TlLaTiO4 (P4/nmm, no. 129)
functional: r2SCAN
density: 6.89 g/cm³
energy above competing phases: 86 meV/atom
cohesive energy: 6.07 eV/atom

KCoF3 (P4/mmm, no. 123)
functional: PBE
density: 3.72 g/cm³
cohesive energy: 4.05 eV/atom
states at Fermi level: 0.80 per eV per atom
measured: KCoF3 (perovskite, Pm-3m): density = 3.82 g/cm³

Na2PdSb2 (Cmcm, no. 63)
functional: r2SCAN+rVV10
density: 5.03 g/cm³
energy above competing phases: 34 meV/atom
cohesive energy: 2.91 eV/atom

SrZnOF2 (Cmcm, no. 63)
functional: r2SCAN+rVV10
density: 5.32 g/cm³
cohesive energy: 4.66 eV/atom

C15 LaFe2
functional: r2SCAN
density: 7.72 g/cm³
energy above competing phases: 223 meV/atom
cohesive energy: 4.20 eV/atom
states at Fermi level: 1.00 per eV per atom

Rb3Mn4F12 (Im-3m, no. 229)
functional: r2SCAN
density: 4.11 g/cm³
energy above competing phases: 7 meV/atom
cohesive energy: 4.34 eV/atom
states at Fermi level: 0.16 per eV per atom

double perovskite Cs2NaScCl6 (Fm-3m, no. 225)
functional: r2SCAN+rVV10
density: 3.23 g/cm³
energy above competing phases: -29 meV/atom

Gd2PdP2 (P63/mmc, no. 194)
functional: r2SCAN
density: 7.61 g/cm³
energy above competing phases: 4 meV/atom
cohesive energy: 5.31 eV/atom
states at Fermi level: 0.23 per eV per atom

TaV6Sn2Ge4 (P6/mmm, no. 191)
functional: r2SCAN
density: 8.15 g/cm³
cohesive energy: 4.75 eV/atom
states at Fermi level: 0.572 per eV per atom

La10Pb3I4 (P31m)
functional: r2SCAN
density: 7.44 g/cm³
energy above competing phases: 40 meV/atom
cohesive energy: 4.02 eV/atom
states at Fermi level: 0.60 per eV per atom

K2Mn3V8O17 (C2)
functional: r2SCAN+U
density: 4.15 g/cm³
energy above competing phases: 65 meV/atom

ScTaRu2 (Fm-3m, no. 225)
functional: r2SCAN
density: 11.22 g/cm³
cohesive energy: 6.82 eV/atom
states at Fermi level: 0.10 per eV per atom

Li2LaRh (Fm-3m, no. 225)
functional: r2SCANh
density: 5.95 g/cm³

CsCu2F6 (I41/amd, no. 141)
functional: r2SCAN
density: 4.67 g/cm³
energy above competing phases: -47 meV/atom
cohesive energy: 3.67 eV/atom
states at Fermi level: 0.13 per eV per atom

Ba3In2P4 (C2/c)
functional: PBE
density: 4.61 g/cm³
energy above competing phases: -17 meV/atom
cohesive energy: 3.53 eV/atom

WFeC (Pnma, no. 62)
functional: r2SCAN
density: 13.41 g/cm³
energy above competing phases: 337 meV/atom
cohesive energy: 6.53 eV/atom
states at Fermi level: 0.40 per eV per atom

La3Cu3As4 (I-43d, no. 220)
functional: r2SCAN+rVV10
density: 7.26 g/cm³
energy above competing phases: 95 meV/atom
cohesive energy: 4.78 eV/atom

CeFeAu6 (Fm-3m, no. 225)
functional: PBE
density: 14.80 g/cm³
energy above competing phases: 294 meV/atom
cohesive energy: 3.49 eV/atom
states at Fermi level: 1.31 per eV per atom

Zr5ZnGa2 (Cmcm, no. 63)
functional: r2SCAN
density: 6.78 g/cm³
energy above competing phases: 48 meV/atom
cohesive energy: 4.88 eV/atom
states at Fermi level: 1.06 per eV per atom

HgNi(CN)2 (C2, no. 5)
functional: r2SCAN+rVV10
density: 6.05 g/cm³
cohesive energy: 4.67 eV/atom

RbMnH3 (Pm-3m)
functional: r2SCAN+rVV10
density: 3.57 g/cm³
energy above competing phases: 44 meV/atom
cohesive energy: 2.41 eV/atom

full-Heusler Fe2VSi, no spin
functional: PBE
density: 7.16 g/cm³
cohesive energy: 5.41 eV/atom
states at Fermi level: 1.66 per eV per atom

ThBC (Cmcm)
functional: rev-vdW-DF2
density: 9.75 g/cm³
energy above competing phases: 38 meV/atom
states at Fermi level: 0.66 per eV per atom
measured: ThBC (P4122): density = 9.47 g/cm³ (from unit cell)

Eu2AlTaO6 (R-3, no. 148)
functional: PBE
density: 8.41 g/cm³
cohesive energy: 6.43 eV/atom